First-principles data

Sn$_{2}$ZnY (space group P4/nmm), biaxial ε$_{∥}$ = +1%, (001) plane / DFT-LDA / lowest zone-center optical phonon frequency (negative if imaginary): 50.29 cm-1
In$_{3}$Se$_{2}$S$_{2}$ (space group C2/m), -4.5% biaxial (001) strain at constant perpendicular cell length / DFT (PBEsol) / near-Fermi-level density of states (DOS, window half-width ≈ 0.2 eV): 0.171 states/eV per atom / energy difference ΔE with respect to the unstrained lattice: 41.76 meV/atom / avg. in-plane stress (+ = tension): -7.280 GPa
Ga$_{3}$Ag$_{2}$Ba (space group P6/mmm) / vdW-DF3-opt1 (remark: doubtful) / near-Fermi-level density of states (DOS, window half-width ≈ 0.2 eV): 0.408 states/eV per atom
ordered GaAs$_{0.2}$Sb$_{0.8}$ (space group Imm2) / PET-OMAD-S+D3(BJ) (machine-learned potential) / compression modulus: 56 GPa
Ga$_{2}$Ir$_{2}$YMg (space group P$\bar{3}$m1) / rev-vdW-DF2 / calculated bandgap: 0.0 eV
SnZrSSe$_{3}$ (space group P3m1), pressurized to 1.5 GPa / rVV10 / volume per atom: 25 Å³/atom
ordered TaSi$_{1.5}$Ge$_{0.5}$C$_{2}$ (space group I$\bar{4}$m2) / TM / volume per atom: 13 Å³/atom
ordered Cs$_{2}$CaTe$_{0.5}$S$_{1.5}$ (space group Cm) / hybrid DFT (HSE06) / volume per atom: 41 Å³/atom
TaHfSi (space group Fmmm) / hybrid DFT (HSE06) / near-Fermi-level density of states (DOS, window half-width ≈ 0.2 eV): 0.448 states/eV per atom
diiron silicide (space group P$\bar{3}$m1), sheared by +1.5% between the [0001] and [11$\bar{2}$0] axes / HSE12s / calculated bandgap: 0.0 eV
Mo$_{4}$HfSc (space group F$\bar{4}$3m), pressurized to 2.5 GPa / DFT (r2SCAN) / near-Fermi-level density of states (DOS, window half-width ≈ 0.2 eV): 0.704 states/eV per atom
Al$_{2}$CuLiSe$_{4}$ (space group I$\bar{4}$) / DFT (PBEsol) / second-order elastic constant C$_{13}$: 46.41 GPa / second-order elastic constant C$_{33}$: 75.37 GPa / second-order elastic constant C$_{44}$: 30.89 GPa / ν$_{H}$: 0.318 / polycrystalline longitudinal sound velocity: 4.525 km/s / v$_{t}$ (polycrystal): 2.336 km/s
LiCuInAlTe4 (space group I-4), +2% uniaxial strain along [110] / HSEsol / calculated minimum vertical band gap: 2.000 eV
IrTi$_{5}$ (space group Cmmm) / PET-OMAD-S (machine-learned potential) / polycrystalline shear modulus in the Voigt-Reuss-Hill approximation: 47.78 GPa / Young's modulus E in the Hill approximation: 127.3 GPa / ν$_{H}$: 0.332 / polycrystalline longitudinal sound velocity: 4.997 km/s / v$_{t}$ (polycrystal): 2.506 km/s / θ$_{D}$^el: 334.2 K
IrNbTaV (space group F$\bar{4}$3m) / optB88-vdW / lowest zone-center optical phonon frequency (negative if imaginary): 143.9 cm-1
IrV$_{3}$GeSi$_{3}$ (space group R3) / PET-OMat-S (machine-learned potential) / second-order elastic constant C$_{44}$: 89.37 GPa / ν$_{H}$: 0.277 / polycrystalline longitudinal sound velocity: 6.290 km/s / v$_{t}$ (polycrystal): 3.492 km/s / θ$_{D}$^el: 484.3 K